* amorphous In-Ga-Zn oxide (In:Ga:Zn = 1:3:6), O atom (neighbours Ga at 1.83 Å (which has 4 O), Zn at 1.85 Å (3 O), Zn at 2.01 Å (4 O); 2.59 Å from the defect) at an O vacancy (charge 0; the missing O was bonded to 2 Ga and 1 Zn; nearest metals Ga at 1.5 Å, Ga at 1.6 Å, Zn at 2.4 Å, Ga at 3.3 Å and Zn at 3.5 Å): LAK on r2SCAN geometries (remark: such values missed their lab check; a learned potential made the glass) ¹⁷O QCC (C_Q) 4.26 MHz, asymmetry parameter of the nuclear quadrupole interaction 0.49
* reaction in which aqueous H2O2 retains its O–O bond while splitting the Ge–N bond of a GeF3-NHGe(OH)3 cluster mimicking an oxidized germanium nitride surface, 3 extra explicit H2O, [etchant] = 1 M, associative pathway: LC-ωPBE-D3(BJ)/SMD//B3LYP-D4 (remark: this method missed its lab check) TS4 free energy relative to the separate reactants at 25 °C (Ge-O forms, H transfer) -3.9 kJ/mol, relative Gibbs energy of intermediate 4 (adduct, 25 °C, separated reactants taken as zero) -36.1 kJ/mol, Gibbs free energy at 25 °C of adduct intermediate Int5 referenced to the infinitely separated reactants -38.3 kJ/mol, relative free energy of the product complex (PC) at 25 °C, with the sum of the isolated reactants set to zero -31.8 kJ/mol